DFT results

crystal; space group; method; remark; result; measured
MgMnRh2; Fm-3m; PET-OMat-S (machine-learned potential); not the ground state; formation energy -0.32 eV per atom; -
LaLuRu2O6; R3; PBEsol; -; formation energy -2.04 eV per atom; -
Ca2Ir4CdSi3; P-4m2; r2SCAN; -; computed band gap 0.00 eV; -
MnSe2; R-3m; HSE06; -; magnetic moment 1.00 μB per atom; MnSe2 (P-3m1): saturation moment per atom 1.3 μB (monolayer, film, approximate, MBE-grown on GaSe-seeded GaAs)